With PBEsol+DMFT, we obtain for cubic Mn23C6 (manganese carbide) (Fm-3m) a largest local d moment surviving at long times in the paramagnet of 1.227 μB and a largest unscreened (instantaneous) d-shell local moment of 2.361 μB.
Calculations on IrPdGe2 (Pmn21) with PBEsol+DMFT yield a largest local d moment surviving at long times in the paramagnet of 0.020 μB, a largest unscreened (instantaneous) d-shell local moment of 0.794 μB and a quasiparticle mass enhancement factor m*/mb of 1.005.
With PBEsol+DMFT, we obtain for Zn on the Fe site in tetragonal Fe-Rh-Cu compound FeRhCu2 (I-4m2) (1 in 8) a largest local d moment surviving at long times in the paramagnet of 2.578 μB and a largest unscreened (instantaneous) d-shell local moment of 2.786 μB.
Calculations on rhombohedral RuNbO4 (ruthenium niobium oxide) (R-3m) with PBEsol+DMFT yield a largest local d moment surviving at long times in the paramagnet of 0.747 μB and a largest unscreened (instantaneous) d-shell local moment of 1.470 μB.
Calculations on CdRhF6 (R-3) with PBEsol+DMFT yield a largest local d moment surviving at long times in the paramagnet of 0.916 μB and a largest unscreened (instantaneous) d-shell local moment of 1.347 μB.
Calculations on Ru substituting for Rh in RhP3 (Im-3) (1 in 8) with PBEsol+DMFT yield a largest local d moment surviving at long times in the paramagnet of 0.043 μB and a largest unscreened (instantaneous) d-shell local moment of 1.359 μB.
With PBEsol+DMFT, we obtain for BaCoTe2O8 (C2/m) a largest local d moment surviving at long times in the paramagnet of 2.830 μB and a largest unscreened (instantaneous) d-shell local moment of 2.866 μB.
Calculations on BaCu3O4 (Cmmm) with PBEsol+DMFT yield a largest local d moment surviving at long times in the paramagnet of 0.463 μB, a largest unscreened (instantaneous) d-shell local moment of 0.909 μB and a quasiparticle mass enhancement factor m*/mb of 3.191.
Calculations on trigonal Mo2V2S7Se (P3m1) with PBEsol+DMFT yield a largest local d moment surviving at long times in the paramagnet of 0.554 μB and a largest unscreened (instantaneous) d-shell local moment of 1.855 μB.
Calculations on a (010) slab of orthorhombic Mn-Ga-Al compound Mn6Ga5Al (Cmmm) (5.7 Å film) with PBEsol+DMFT yield a largest local d moment surviving at long times in the paramagnet of 3.533 μB and a largest unscreened (instantaneous) d-shell local moment of 3.673 μB.
Calculations on orthorhombic Fe-Mn-Pt compound FeMn5Pt4 (Amm2) with PBEsol+DMFT yield a largest local d moment surviving at long times in the paramagnet of 3.849 μB and a largest unscreened (instantaneous) d-shell local moment of 3.966 μB.
Calculations on tetragonal KMoPO5Cl (P4/nmm) with PBEsol+DMFT yield a largest local d moment surviving at long times in the paramagnet of 0.943 μB and a largest unscreened (instantaneous) d-shell local moment of 1.683 μB.